First-principles data

1. AgGaGeSe4 in #82, at 600 K: r2SCAN+rVV10 frequency at 50% cumulative lattice thermal conductivity 26 cm⁻¹, frequency at 90% cumulative lattice thermal conductivity 62 cm⁻¹